First-principles data

The reaction Ge-Ge + HCl → Ge-Cl + H-Ge of one molecule with one Ge-Ge bond in GeSe (amorphous) (at one 2.6 Å bond picked for a low transition state, with the attacked Ge bonded to 3 Se and 1 Ge, and the leaving Ge to 2 Se and 1 Ge at angles of 92° and 93° to the bond, with the molecule beside it, before it reacts) was studied in r2SCAN+rVV10 (remark: a learned potential made the glass), where its partial charge of the attacked germanium from Bader analysis equals 0.69 e, its leaving Ge Bader charge equals 0.61 e, its Bader effective charge of the Cl atom originating from the molecule equals -0.48 e and its Bader charge q(H) of the transferred atom equals 0.33 e.